crystal	symmetry	method	volume [Å^3/atom]
tetragonal Y4Ag3In	P4/mmm, no. 123	PBEsol	23.6
orthorhombic HfSnMnN	Cmcm, no. 63	r2SCAN+rVV10	17.4